| crystal | symmetry | case | functional | theoretical band gap Eg [eV] |
|---|---|---|---|---|
| Cd2BiSbO6 | R3 | - | DFT (LDA) | 1.7 |
| MgPd5Ag4 | P4/mmm | (101) surface, 9.3 Å slab | HISS | 0.0 |
| La2Mn2CGe2 | C2/m | (010) surface, 8.2 Å slab | hybrid DFT (HSE06) | 0.0 |
| CaCo2BP | I4mm | (100) surface, 7.2 Å slab | hybrid DFT (HSE06) | 0.0 |